First-principles data

formula; case; method; remark; result
an adlayer of atomic P on Al/Cu-terminated θ-CuAl2(101); 1.41 nm² cell; r²SCAN+rVV10//rev-vdW-DF2; "not checked against measurements; the surface itself rearranges; may be far too high, as forms that rebuild the surface were set aside"; "E_f per adsorbate at 10.7 nm⁻² (average, referenced to PH₃(g) and H₂(g)) -0.63 eV; E_f per adsorbate at 12.8 nm⁻² (average, referenced to PH₃(g) and H₂(g)) -0.54 eV"
atomic phosphorus adsorbed as a layer on Al/Ru-terminated RuAl(110); 1.01 nm² cell; optB88-vdW//rev-vdW-DF2; "not checked against measurements; at best metastable in rev-vdW-DF2"; E_f per adsorbate at 16.8 nm⁻² (average, referenced to PH₃(g) and H₂(g)) -0.71 eV
an adlayer of atomic H on Al/Cu-terminated η2-CuAl(001) (axes b < c < a); 1.23 nm² cell; r²SCAN+rVV10//rev-vdW-DF2; "not checked against measurements; the surface itself rearranges; at best metastable in rev-vdW-DF2; may be far too high, as forms that rebuild the surface were set aside"; E_form per adsorbate (mean, 23.5 nm⁻², H₂(g) reference) 0.07 eV
an adlayer of CH3C on Al-terminated D023-ZrAl3(110); 1.47 nm² cell; optB88-vdW//rev-vdW-DF2; "not checked against measurements; the surface itself rearranges"; "E_f per adsorbate at 8.2 nm⁻² (average, referenced to CH₄(g) and H₂(g)) 2.27 eV; E_f per adsorbate at 8.8 nm⁻² (average, referenced to CH₄(g) and H₂(g)) 2.34 eV; E_f per adsorbate at 9.5 nm⁻² (average, referenced to CH₄(g) and H₂(g)) 2.41 eV; E_f per adsorbate at 10.2 nm⁻² (average, referenced to CH₄(g) and H₂(g)) 2.50 eV"
an adlayer of CN on Al-terminated NiAl(100); 1.0 nm² cell; r²SCAN+rVV10//rev-vdW-DF2; not checked against measurements; "average formation energy per adsorbate at a coverage of 1.0 nm⁻², relative to gas-phase CH₄, NH₃ and H₂ 1.74 eV; average formation energy per adsorbate at a coverage of 3.0 nm⁻², relative to gas-phase CH₄, NH₃ and H₂ 1.95 eV; average formation energy per adsorbate at a coverage of 4.0 nm⁻², relative to gas-phase CH₄, NH₃ and H₂ 1.95 eV; average formation energy per adsorbate at a coverage of 6.0 nm⁻², relative to gas-phase CH₄, NH₃ and H₂ 1.99 eV; average formation energy per adsorbate at a coverage of 7.0 nm⁻², relative to gas-phase CH₄, NH₃ and H₂ 2.13 eV; average formation energy per adsorbate at a coverage of 8.0 nm⁻², relative to gas-phase CH₄, NH₃ and H₂ 2.26 eV"
adlayer of HfCp on Si-terminated HfSi(210) (axes b < c < a); 2.14 nm² cell; rev-vdW-DF2; "not checked against measurements; lies above a mixture of thinner and denser layers in rev-vdW-DF2"; "average formation energy per adsorbed species at 1.4 per square nanometre, referred to solid hafnium and the gases CH₄ and H₂ 4.26 eV; average formation energy per adsorbed species at 1.9 per square nanometre, referred to solid hafnium and the gases CH₄ and H₂ 4.29 eV; average formation energy per adsorbed species at 2.3 per square nanometre, referred to solid hafnium and the gases CH₄ and H₂ 4.31 eV; average formation energy per adsorbed species at 2.8 per square nanometre, referred to solid hafnium and the gases CH₄ and H₂ 4.28 eV"
an adlayer of atomic C on Al-terminated Ni2Al3(10-11); 1.21 nm² cell; rev-vdW-DF2; "not checked against measurements; the surface itself rearranges"; "E_f per adsorbate at 9.9 nm⁻² (average, referenced to CH₄(g) and H₂(g)) 1.93 eV; E_f per adsorbate at 12.4 nm⁻² (average, referenced to CH₄(g) and H₂(g)) 2.19 eV"
B adatom overlayer on Ir(100); 1.19 nm² cell; r²SCAN+rVV10//rev-vdW-DF2; "the surface itself rearranges; may be far too high, as forms that rebuild the surface were set aside"; E_f per adsorbate at 19.3 nm⁻² (average, referenced to BH₃(g) and H₂(g)) -1.78 eV